Calculated properties

According to r2SCAN+D3(BJ)-ATM, TaNb2WO6 (R3) (remark: doubtful: the cell and its end members may not have kept one structure) has a mixing enthalpy with respect to R3 Nb3WO6 and R3 Ta3WO6 of -1.778 meV/atom.